{"formula": "gas-phase dissociative electron attachment e⁻ + GaEt2Cl → GaEt2⁻ + Cl", "xc": "B2GP-PLYP-D3(BJ)//ωB97X-D3(BJ)", "remark": "not checked against measurements", "0 K thermochemical threshold energy [eV]": 3.71}
{"formula": "gaseous TiF2", "case": "name: titanium difluoride", "xc": "binary-encounter-Bethe (BEB) theory on Hartree-Fock orbitals with an ωB97M-V threshold", "remark": "not checked against measurements; Hartree-Fock's electronic state may differ from DFT's", "total electron impact ionisation cross-section at 70 eV [Å²]": 4.93, "total electron impact ionisation cross-section at 100 eV [Å²]": 5.22, "total electron impact ionisation cross-section at 200 eV [Å²]": 4.74, "total electron impact ionisation cross-section at 500 eV [Å²]": 3.12, "total electron impact ionisation cross-section at 1000 eV [Å²]": 1.99}
{"formula": "adsorbed AlF on Al-terminated Al₃Ti(110)", "xc": "r2SCAN+rVV10//rev-vdW-DF2", "remark": "the same calculation in rev-vdW-DF2 missed its lab check on binding energies", "harmonic free energy of adsorption at 10 Pa and 200 °C [eV]": -1.19, "harmonic free energy of adsorption at 10 Pa and 300 °C [eV]": -0.97, "harmonic free energy of adsorption at 10 Pa and 400 °C [eV]": -0.74}
{"formula": "NaBa₂O", "sg": "Cmme, #67", "case": "r2SCAN-relaxed structure, a < c < b", "xc": "r2SCAN+SOC + Boltzmann transport with a constant mean free path", "remark": "the same calculation in r2SCAN missed its lab check; without dispersion, so weakly bound layers or chains may lie too far apart", "effective carrier density derived from the magnitude of the averaged Hall coefficient at 295 K [×10²² cm⁻³]": 3.80, "μ_H(295 K) per nm of mean free path [cm2/V·s]": 0.416}
{"formula": "gas-phase dissociative ionization e⁻ + Nb(NtBu)F → NbF⁺ + NtBu + 2 e⁻", "xc": "PBE0-D3(BJ)//ωB97X-D3(BJ)", "remark": "not checked against measurements", "0 K thermochemical threshold energy [eV]": 12.58}
{"formula": "the gas-phase dissociative electron attachment e⁻ + BEtCl2 → BEtCl⁻ + Cl", "xc": "r2SCAN-D4//ωB97X-D3(BJ)", "remark": "not checked against measurements", "0 K thermochemical threshold energy [eV]": 4.64}
{"formula": "a free-standing (112) film of 8 cation layers cut from tetragonal (P42/nmc) Hf0.5Zr0.5O2", "case": "indexed on a 3.6 × 3.6 × 5.2 Å cell, Hf and Zr in alternate planes, with 3 NH3 taken up on each face per 37 Å² cell", "xc": "PBEsol on r2SCAN+rVV10 geometries", "remark": "not checked against measurements", "parent-crystal ΔE vs. bulk monoclinic (P21/c) [meV per cation]": 106.6}
{"formula": "the gas-phase ion-pair formation e⁻ + InH(OMe)2 → In(OMe)2⁺ + H⁻ + e⁻", "xc": "PBE0-D3(BJ)//ωB97X-D3(BJ)", "remark": "not checked against measurements", "0 K thermochemical threshold energy [eV]": 9.57}
{"formula": "decomposition of surface-bound CH₂C(O)CHCO to surface-bound CHC(O)CHCO and hydrogen adatom on Ru(101̄1)", "xc": "harmonic transition-state theory on RPBE//rev-vdW-DF2", "log10 of the forward rate constant in s⁻¹ at 200 °C": 5.7, "log10 of the forward rate constant in s⁻¹ at 300 °C": 7.1, "log10 of the forward rate constant in s⁻¹ at 400 °C": 8.0, "log₁₀(k_−1/s⁻¹), reverse step, per site with θ = 1 for each reacting adsorbate, T = 300 °C": 7.0}
{"formula": "intermediate of the gas-phase ligand exchange Al(N(CH3)2)3 + BH3 → AlH(N(CH3)2)2 + BH2N(CH3)2", "case": "S = 0, new bonds formed and old bonds not yet broken", "xc": "ωB97X-D3(BJ)", "length of the Al–N bond that is cleaved in the reaction [Å]": 1.91, "MBO of the Al–N bond that breaks in the reaction": 0.72, "length of the B–H bond that is cleaved in the reaction [Å]": 1.29, "MBO of the B–H bond that breaks in the reaction": 0.60, "separation of the aluminum and hydrogen atoms between which the reaction forms a bond [Å]": 1.79, "aluminum-hydrogen bond order from Mayer analysis for the bond that the reaction forms": 0.38}
{"formula": "amorphous In-Ga-Zn oxide (In:Ga:Zn = 4:1:1)", "case": "O atom (neighbours In at 2.06 Å (which has 5 O), In at 2.12 Å (5 O), In at 2.14 Å (5 O); 2.24 Å from the defect) at an O vacancy (charge +2; the missing O was bonded to 4 In; nearest metals In at 2.3 Å, In at 2.3 Å, In at 2.5 Å, In at 2.6 Å and Ga at 3.7 Å)", "xc": "LAK on r2SCAN geometries", "remark": "such values missed their lab check; a learned potential made the glass", "nuclear quadrupole coupling constant C_Q of ¹⁷O [MHz]": 5.33, "EFG asymmetry parameter η": 0.07}
{"formula": "initially bare α-Al2O3(0001), after adsorbing 7.3 HCl per nm²", "case": "removal of one surface atom as H2O(g), 1.37 nm² cell", "xc": "HSE06//r2SCAN+rVV10", "remark": "not checked against measurements; a rebuilt layer, which a real surface needn't reach; an upper bound", "energy cost of removal at the easiest site found, with any ligands abstracted from the surface [eV]": 2.01}